Computed values

With DFT (r2SCAN), we obtain for AlWO4 (C2/m) (remark: without LO-TO splitting) an ω_max(Γ) of 895 cm-1.
With hybrid DFT (HSE06), we obtain for Lu2La4O9 (P3m1) a calculated lowest direct band-gap energy E_dir of 5.447 eV.
Calculations on rock-salt CrC with SOGGA yield a V/N of 8.1 Å³ per atom.
Calculations on HfAuGa (F-43m) with PET-OMAD-S (machine-learned potential) yield a V/N of 19.8 Å³ per atom.
Calculations on Al2Zn4Ba2SiGe (Amm2) (-2.25% strain along [001], no Poisson relaxation) with DFT (PBEsol) yield a min. optical phonon freq. at Γ (imag. as negative) of 51.60 cm-1.
Calculations on RhV2C (P6_3/mmc) with DFT (r2SCAN) yield a room-temperature resistivity of 23.6 micro-ohm cm.
Experimentally, unstrained ZnO (wurtzite, P63mc) has a band gap of 3.2 eV. Calculations on rock-salt ZnO ([001] axis strained uniaxially by +0.5%) with DFT-LDA yield a calculated lowest direct band-gap energy E_dir of 2.630 eV.
With hybrid DFT (HSE06), we obtain for IrBa2H5 (I4mm) a formation enthalpy of -0.66 eV atom⁻¹.